DFT results

Q: What does MACE-MPA-0+D3(BJ) (machine-learned potential) give for LiLa<sub>2</sub>AuO<sub>2</sub>S<sub>2</sub> (P-4m2)?
A: The shear modulus (VRH average) is 39.44 GPa, the Hill Young's modulus E<sub>H</sub> is 102.2 GPa, the C11 is 164.5 GPa, the C12 is 56.05 GPa, the C13 is 54.28 GPa and the C33 is 109.1 GPa.

Q: What does SevenNet-l3i5+D3(BJ) (machine-learned potential) give for CdHg<sub>3</sub>MgTe<sub>5</sub> (R3m)?
A: The cell volume per atom is 34.7 Å³/atom.

Q: What does SOGGA11 give for PtCoO2 (R-3m) (+3.38% shear strain between [1-100] and [0001])?
A: The density of electronic states g(E) within roughly 0.2 eV on either side of the Fermi level is 0.178 states/eV per atom, the Fermi velocity averaged over the Fermi surface is 6.203 10⁵ m/s, the E<sub>strain</sub> is 2.720 meV per atom and the shear stress σ<sub>s</sub> is 2.530 GPa.

Task: estimate the EAM (force field) result for FeAgCu<sub>2</sub> (I-4m2).
Answer: C44 43.76 GPa, Poisson's ratio (Hill) 0.399, longitudinal acoustic velocity (polycrystalline average) 3.972 km s⁻¹, transverse sound velocity v<sub>t</sub> of the polycrystalline aggregate 1.627 km s⁻¹ and elastic-constant Debye temperature T<sub>D</sub> 229.6 K

Q: What does DFT-HSE06 give for NbCu<sub>2</sub> (I4/mmm)?
A: The bulk modulus K is 149 GPa.

Q: What does r2SCAN+rVV10 give for LiRuPb<sub>2</sub>O<sub>6</sub> (I4/m) (remark: doubtful: it includes the strain energy of another functional's geometry)?
A: The ΔH<sub>f</sub> is -1.34 eV per atom.

Task: estimate the DFT-HSE06 result for Ru7Si2O12 (C2/c).
Answer: theoretical band-gap energy 0.00 eV

Q: What does HSE06+D3 give for C<sub>10</sub>H<sub>3</sub>Br<sub>2</sub>Cl<sub>2</sub>IN<sub>2</sub> (P1)?
A: The theoretical band-gap energy is 4.22 eV.

Task: estimate the MACE-MPA-0 (machine-learned potential) result for TiNiPt<sub>2</sub>AlGa (Pmm2) (Pmm2 ordering, 100% unlike pairs).
Answer: ΔH<sub>f</sub> -0.69 eV per atom

Q: What does PET-OMAD-S (machine-learned potential) give for Na4Al4As3P (P1)?
A: The shear modulus (VRH average) is 17.15 GPa, the Hill Young's modulus E<sub>H</sub> is 44.44 GPa, the Poisson's ratio (Hill) is 0.296, the longitudinal acoustic velocity (polycrystalline average) is 4.612 km s⁻¹, the transverse sound velocity v<sub>t</sub> of the polycrystalline aggregate is 2.484 km s⁻¹ and the elastic-constant Debye temperature T<sub>D</sub> is 291.7 K.

Task: estimate the DFT-r2SCAN result for Be2NiPdO6 (R3).
Answer: ΔH<sub>f</sub> -1.42 eV per atom

Q: What does SevenNet-0 (machine-learned potential) give for Ca2TaIr4Si3 (P-4m2)?
A: The C44 is 37.13 GPa, the Poisson's ratio (Hill) is 0.395, the longitudinal acoustic velocity (polycrystalline average) is 4.554 km s⁻¹, the transverse sound velocity v<sub>t</sub> of the polycrystalline aggregate is 1.898 km s⁻¹ and the elastic-constant Debye temperature T<sub>D</sub> is 245.1 K.